We ran r²SCAN on BPO4 (space group P2/c) and found that its E_form is -2.4 eV per atom.
When SrMgCdP₂ (space group P3m1, No. 156) is calculated with r2SCANh, the E_form is -1.0 eV per atom.
We ran PBE on Gd7Pd3 (space group P63mc) and found that its E_form is -0.5 eV per atom.
We ran r²SCAN on Cd₂P₃I (space group C2/c, No. 15) and found that its E_form is -0.3 eV per atom.
When Fe₃Ni₄Sb₄ (space group I-42m, No. 121) is calculated with r²SCAN, the E_form is -0.1 eV per atom.
We ran r2SCAN+rVV10 on Mg8O7(OH)2 (space group P-1) and found that its E_form is -2.7 eV per atom.
We ran PBE on NaBaSb (space group P-62m, No. 189) and found that its E_form is -0.9 eV per atom.
We ran PBE on Ni₅AlSi₂ (space group Pbam, No. 55) and found that its E_form is -0.5 eV per atom.
We ran r²SCAN on AcTaO₄ (space group Cmc2₁, No. 36) and found that its E_form is -3.5 eV per atom.
When ZrGe (space group Fm-3m, No. 225) is calculated with PBE, the E_form is -0.8 eV per atom.
We ran r²SCAN on KIn₂Bi₃ (space group P-42₁m, No. 113) and found that its E_form is -0.2 eV per atom.
When KBiP2Se6 (space group P21) is calculated with r2SCAN+rVV10, the E_form is -0.5 eV per atom.
We ran r2SCAN+U on FeSnF₆ (space group P-1, No. 2) and found that its E_form is -2.7 eV per atom.
When Mn₁₈VO₂₀ (space group P-42m, No. 111) is calculated with r2SCAN+U, the E_form is -2.0 eV per atom.
When Na2GeSe3 (space group Cc) is calculated with r2SCAN+rVV10, the E_form is -0.8 eV per atom.
We ran r²SCAN on Cs2Cu2TiSe4 (space group P42/mcm) and found that its E_form is -1.1 eV per atom.
We ran r²SCAN on Ga2HfTe4 (space group P63/mmc) and found that its E_form is -0.7 eV per atom.
We ran PBE on SrAl₂Te₄ (space group I422, No. 97) and found that its E_form is -0.8 eV per atom.
We ran r2SCAN+U on Ag₂Cr₃O₁₀ (space group P1, No. 1) and found that its E_form is -1.3 eV per atom.
We ran r²SCAN on ZnMo₂Re₂S₈ (space group Imm2, No. 44) and found that its E_form is -0.8 eV per atom.
We ran PBE on Ge₂ON₂ (space group Cmc2₁, No. 36) and found that its E_form is -0.5 eV per atom.
We ran r2SCAN+D4 on BiOF (space group Pnma) and found that its E_form is -2.0 eV per atom.
We ran r²SCAN on Rb₂Ba₂Bi₄O₁₁ (space group Pmm2, No. 25) and found that its E_form is -1.7 eV per atom.
We ran r²SCAN on Mg₂PtO₄ (space group Pbam, No. 55) and found that its E_form is -2.0 eV per atom.